crystal	space group	case	lab value	theory	remark	static k value
Mg₃PSb	P3m1	-	-	DFT-PBEsol	doubtful	26.1
Na₂PdC₂	P3̄m1	-	-	DFT-PBEsol	doubtful	12.3
ordered Hf₀.₂₅Zr₀.₇₅O₂	C222	(100) plane strained biaxially by -1.5%	-	DFT (LDA)	-	14.1
Ag₂S	Cmcm	-	Ag2S (P21/c): static permittivity 10 (300 K)	DFT-PBEsol	doubtful	14.0